Calculated properties

* ordered GeSe₀.₅Te₀.₅, freestanding sheet, two layers, turned 180°, Se over Te: rev-vdW-DF2 binding energy of the two layers 0.357 J/m²